α-cristobalite SiO2(101) with 4.9 single silanols per nm², band of the bend of CH bonded to two C and Hf (the 5th highest in wavenumber of 5 such; 3 modes per cell) at the reacting site before the step O-Hf(C5H5)(NMe2)2* → O-HfH(C5H5)(NMe2)* + MeN=CH2 (earlier: HfCp(NMe2)3 binds at O-H and loses NMe2 as HNMe2), 1.6 nm² cell; rev-vdW-DF2 (remark: not checked against measurements); infrared intensity I⊥ (per cell, field perpendicular to the surface plane) 38 km/mol
2×1-reconstructed (100) face of silicon with one hydrogen atom chemisorbed on every dimer atom, band of the twist of CH2 bonded to C and N (one mode per cell) at the reacting site after the step Si-H* + Hf(NEtMe)4 → Si-NEtMe* + HfH(NEtMe)3, in-plane cell area of 1.2 nm²; GGA-PBEsol (remark: not checked against measurements; the product may have lower forms; rough, from few k-points); IR intensity per cell summed over both in-plane directions 13 km/mol